harmonic transition-state theory on r2SCAN+rVV10//rev-vdW-DF2 predicts that the reaction SiI* + H* → HI* + Si* on Si-terminated NbSi2(10-12) (remark: the same calculation in rev-vdW-DF2 missed its lab check on barriers; the saddle is mainly another motion than the bond's breaking) has a log10 of the backward rate constant in s⁻¹ (300 °C, per site at unit coverages) of 8.6.
harmonic transition-state theory on rev-vdW-DF2 predicts that the conversion of hexafluoroacetylacetonate and NH3 to hexafluoroacetylacetone (enol) and NH2 on rhodium (211) (all species adsorbed) (Hhfac: hexafluoroacetylacetone (enol), hfac: hexafluoroacetylacetonate) (remark: this method missed its lab check on barriers) has a log10 of the backward rate constant in s⁻¹ (300 °C, per site at unit coverages) of 3.8.
harmonic transition-state theory on optB88-vdW//rev-vdW-DF2 predicts that the reaction MoO2Br2* → MoOBr2* + O* on Mo(110) precovered with 8.0 O per nm² (1.12 nm² cell) (remark: the same calculation in rev-vdW-DF2 missed its lab check on clean surfaces' barriers; the barrier may be far too high, as the path may not begin at the reactant's lowest pose; the saddle has no imaginary mode on a rigid slab; the layer rearranges into a higher form than its reference, and a lower one may exist) has a log10 of the backward rate constant in s⁻¹ (300 °C, per site at unit coverages) of 8.2 and a log10 of the reaction probability per collision from the gas (300 °C, if the layer doesn't block it) of 0.0.
harmonic transition-state theory on rev-vdW-DF2 predicts that SiH3SiHSiH3* → SiH3SiH* + SiH3* on the Si-terminated ZrSi2(021) surface (c < a < b) (remark: this method missed its lab check on barriers; a bond is so stretched that an adsorbate may be little more than its pieces; an earlier saddle may be higher) has a log10 of the backward rate constant in s⁻¹ (300 °C, per site at unit coverages) of 2.1.
harmonic transition-state theory on RPBE//rev-vdW-DF2 predicts that the dissociation of adsorbed SiH4 into adsorbed SiH3 and H on the Si-terminated C54-TiSi2(111) surface precovered with 4.4 CH3CH(CH3)O/nm² (in-plane cell area 1.36 nm²) (remark: the surface itself rearranges; an adsorbed state may be short-lived; the layer has a lower arrangement that the search missed; counts from the reactant's rearranged layer; the top may be too high, as its layer is in a higher form than the reactant's; the search may have missed a lower arrangement of the layer) has a log10 of the backward rate constant in s⁻¹ (300 °C, per site at unit coverages) of 8.0.
harmonic transition-state theory on RPBE//rev-vdW-DF2 gives the reaction dmap* → CH3N(CH3)CH2CH(CH2)O* + H* on Al-terminated θ-CuAl2(001) (dmap: 1-dimethylamino-2-propoxide) (remark: the surface itself rearranges) a log10 of the backward rate constant in s⁻¹ (300 °C, per site at unit coverages) of 1.6.
harmonic transition-state theory on RPBE//rev-vdW-DF2 predicts that the reaction AlH3* + CuI* → AlH3I* + Cu* on Cu(111) (remark: a bond is so stretched that an adsorbate may be little more than its pieces; close to its periodic image, so may depend on the cell's size; the barrier may be too low, as DFT didn't follow the whole path; no saddle was found on the path) has a log10 of the backward rate constant in s⁻¹ (300 °C, per site at unit coverages) of 11.0.
harmonic transition-state theory on rev-vdW-DF2 gives C2H4* dissociation to CH2CH* and H* on the Al/Sc-terminated Al3Sc(111) surface at a preadsorbed N coverage of 13.8 nm⁻² (in-plane cell area 1.16 nm²) (remark: this method missed its lab check on clean surfaces' barriers; the surface itself rearranges; the layer rearranges into a higher form than its reference, and a lower one may exist; the layer rearranges into a lower form than its reference; the layer has a lower arrangement that the search missed; the barrier may be too high, as the path starts above the reactants' lowest state; counts from the reactant's rearranged layer; the top may be too high, as its layer is in a higher form than the reactant's; the layer is metastable) a log10 of the backward rate constant in s⁻¹ (300 °C, per site at unit coverages) of -6.7.
harmonic transition-state theory on RPBE//rev-vdW-DF2 predicts that SiI3* dissociation to SiI2* and I* on the Co/Si-terminated CoSi(100) surface at a preadsorbed O coverage of 7.7 nm⁻² (in-plane cell area 1.17 nm²) (remark: the surface itself rearranges; the layer rearranges into a lower form than its reference; the layer rearranges into a higher form than its reference, and a lower one may exist; the layer has a lower arrangement that the search missed; the saddle has no imaginary mode on a rigid slab; may be too fast, as any rise to the separated fragments isn't counted) has a log10 of the backward rate constant in s⁻¹ (300 °C, per site at unit coverages) of 12.2.
harmonic transition-state theory on r2SCAN+rVV10//rev-vdW-DF2 gives *O3 → *O2 + *O on Ru(0001) predosed with oxygen to 9.8 atoms nm⁻² (in-plane cell area 1.02 nm²) (remark: the same calculation in rev-vdW-DF2 missed its lab check on clean surfaces' barriers; no saddle was found on the path) a log10 of the backward rate constant in s⁻¹ (300 °C, per site at unit coverages) of -6.6 and a log10 of the reaction probability per collision from the gas (300 °C, if the layer doesn't block it) of 0.0.
harmonic transition-state theory on rev-vdW-DF2 predicts that the step in which adsorbed MoO2Br2 and adsorbed SiH3 react to give adsorbed MoO2Br and adsorbed SiH3Br on Si-terminated tetragonal MoSi2(112) (remark: this method missed its lab check on barriers; the surface itself rearranges) has a log10 of the backward rate constant in s⁻¹ (300 °C, per site at unit coverages) of 3.8.
harmonic transition-state theory on RPBE//rev-vdW-DF2 predicts that SiBr3I(a) → SiBr2I(a) + Br(a) on the Si-terminated (10-12) face of TaSi2 has a log10 of the backward rate constant in s⁻¹ (300 °C, per site at unit coverages) of -1.2 and a log10 of the reaction probability per collision from the gas (300 °C) of -12.5.
harmonic transition-state theory on RPBE//rev-vdW-DF2 gives the reaction SiH3N(C(CH3)(NCH(CH3)2))(CH(CH3)2)* → SiH2N(C(CH3)(NCH(CH3)2))(CH(CH3)2)* + H* on Ni-terminated δ-Ni2Si(100) (axes b < a < c) (remark: it probably has a faster way to split) a log10 of the backward rate constant in s⁻¹ (300 °C, per site at unit coverages) of 9.4 and a log10 of the reaction probability per collision from the gas (300 °C) of -1.0.
harmonic transition-state theory on optB88-vdW//rev-vdW-DF2 gives the formation of CCCC* and C2* from open-chain C6* on CoAl(110) terminated with both Al and Co atoms (chain-C6: a chain of bare carbon atoms) (remark: the same calculation in rev-vdW-DF2 missed its lab check on barriers; the program warned about an electronic state; the barrier may be too low, as DFT didn't follow the whole path) a log10 of the backward rate constant in s⁻¹ (300 °C, per site at unit coverages) of 0.5.
harmonic transition-state theory on RPBE//rev-vdW-DF2 gives the reaction W((CH3)3CN)(N(CH3)2)* → W((CH3)3CN)* + N(CH3)2* on W(110) (remark: a bond is so stretched that an adsorbate may be little more than its pieces; a ligand is bound by another atom than usual) a log10 of the backward rate constant in s⁻¹ (300 °C, per site at unit coverages) of 6.6.
harmonic transition-state theory on RPBE//rev-vdW-DF2 predicts that the reaction Ni(iPr-dad)2* → Ni(CH3CH(CH3)NCHCHNC(CH3)CH3)(iPr-dad)* + H* on Al/Ni-terminated NiAl(110) (iPr-dad: 1,4-diisopropyl-1,4-diazabutadiene) has a log10 of the backward rate constant in s⁻¹ (300 °C, per site at unit coverages) of 11.2 and a log10 of the reaction probability per collision from the gas (300 °C) of -18.2.